Computed values

According to r²SCAN molecular dynamics, a struck B lattice atom in cubic BN (space group F4̄3m, no. 216) (primary knock-on atom with 4 bonds to N, given 35.7 eV of kinetic energy along [-1 -0.72 0.65], 11° from head-on with a bonded neighbor, aimed 0.3 Å wide of the N atom 1.5 Å ahead, one 184-atom simulation at 0 K) has a number of surviving B vacancies of 0.00, a number of surviving N vacancies of 1, a number of displaced atoms remaining (interstitial, off-site or antisite) of 2, a number of atoms that replaced another atom of the same element of 0.00 and a final PKA displacement of 0.0 Å.